First-principles data

[PBEsol at r2SCAN's lattice] 4H-silicon carbide, B-B pair (B_Si–B_Si), 4H, q = 0, C1 defect symmetry: shortest B–C bond length at the defect = 1.614 Å, ⟨d(B–C)⟩ (3 neighbors, defect B with the larger minimum B–C distance) = 1.637 Å